First-principles data

| compound | space group | system | theory | remark | result |
|---|---|---|---|---|---|
| YScIn2N4 | I-4m2 | - | PET-MAD-S 1.6 (machine-learned potential) | - | elastic tensor component C44 123.2 GPa; isotropic Poisson ratio (VRH) 0.259; polycrystalline longitudinal elastic wave velocity v_l 6.933 km/s; transverse sound velocity v_t of the polycrystalline aggregate 3.954 km/s; elastic Debye temperature θ_D 559.0 K |
| Pt5GaAs | #123 | +1.5% shear strain between [100] and [001] | PBEsol | - | DOS within ~0.2 eV of E_F 0.164 states/eV per atom; strain-induced change in total energy 0.888 meV per atom; shear stress τ 1.221 GPa |
| Ti3MoCo4 | R-3m | - | r2SCAN | - | lattice parameter a 4.234 angstrom; lattice parameter c 20.71 angstrom; density 7.364 g/cm^3; mean nearest-neighbor separation 2.577 angstrom |
| BaCrF6 | #166 | spins alternating (0001) planes | SOGGA | - | magnetization M 0.00 Bohr magnetons per atom |
| Ba8Sn3GeP8 | #1 | - | r2SCAN | - | calculated E_g 0.62 eV |
| CsRbP2O5 | #1 | - | MS-PBEl | doubtful: it includes the strain energy of another functional's geometry | heat of formation -2.04 eV atom⁻¹ |
| NbMo2S3Se3 | #156 | - | HSE12 | - | DOS within ~0.2 eV of E_F 0.165 states/eV per atom |
| Nb4W | #87 | - | GAM | - | V/N 17.7 Å³/atom |
| CH7N7O4 | #7 | at 1 GPa | HSE06+D3(BJ) | doubtful | directional harmonic mean hole mass ⟨1/m_h*⟩⁻¹ 4.768 mₑ |
| Ga2AlTe4 | #39 | - | PET-OMat-S (machine-learned potential) | - | Voigt–Reuss–Hill shear modulus 9.98 GPa; Hill-averaged Young's modulus 26.14 GPa; max. Γ phonon freq. (computed cell) 300.4 cm^-1; relative energy vs. I-42m ordering 15.88 meV per atom; isotropic Poisson ratio (VRH) 0.310; polycrystalline longitudinal elastic wave velocity v_l 2.758 km/s |
| Sc4Sb3Se | #65 | - | WC | - | DOS within ~0.2 eV of E_F 0.331 states/eV per atom |
| LiCa2CuO4 | #123 | - | PBEsol | - | V/N 11.3 Å³/atom |